First-principles data

- non-crystalline InGaZnO4 formed by cooling at 270 kelvin per picosecond, Zn atom (bonded to 4 O at 1.94 to 2.08 Å), pristine, quenched model 3: LAK on r2SCAN geometries (remark: such values missed their lab check; a learned potential made the glass) zinc-67 quadrupolar coupling C_Q 16.0 MHz